| Crystal | Space group | System | Method | Result |
|---|---|---|---|---|
| Pt2RhO6 | No. 136 | - | r2SCAN | magnetic moment 0.00 Bohr magnetons per atom |
| Si2S3 | P-31m | - | r2SCAN+rVV10 | mean atomic volume 22.9 Å³ per atom |
| Hf2TaW3 (11-23) surface | No. 166 | - | r2SCAN | WF 3.93 eV |
| Mo3N2 | R-3m | (10-17) surface | r2SCAN | surface energy γ 2.70 J m-2 |
| ZnTa2O6 | No. 162 | - | r2SCAN | G-modulus 70 GPa; tensile modulus 186 GPa |
| Y4Al3Cr3F30 (10-110) surface | No. 148 | - | r2SCAN | CO bond length after adsorption 1.118 Å |
| Mg2GeSiN4 | No. 31 | - | r2SCAN | formation enthalpy -1.00 eV atom⁻¹ |
| Mn2FeRh4Sn | No. 59 | - | r2SCAN | formation enthalpy -0.48 eV atom⁻¹ |
| GaHfOSe2 | No. 160 | - | HSE06 | calculated minimum direct band gap 2.58 eV; calculated band gap with SOC 2.12 eV |
| Zr2Re7N14 | No. 40 | - | r2SCAN | mean atomic volume 11.6 Å³ per atom |
| CoNiBeSi | No. 216 | - | r2SCAN | G-modulus 125 GPa; tensile modulus 315 GPa |
| La10Bi8O27 | No. 1 | - | r2SCAN | calculated density 7.10 g/cm3; energy relative to the most stable decomposition products 3 meV atom⁻¹; crystal binding energy relative to isolated atoms 5.65 eV atom⁻¹ |
| Ca23HgSb8(BO3)8 | P1 | (101) surface | r2SCAN | surface energy γ 0.87 J m-2 |
| Mg2Sb4SiBr8 | No. 156 | - | r2SCAN+rVV10 | mean atomic volume 32.2 Å³ per atom |
| ScIr3B | No. 221 | - | PBEsol | formation enthalpy -0.63 eV atom⁻¹ |
| Ge2Si (001) surface | No. 51 | - | r2SCAN | VBM depth below vacuum 4.83 eV |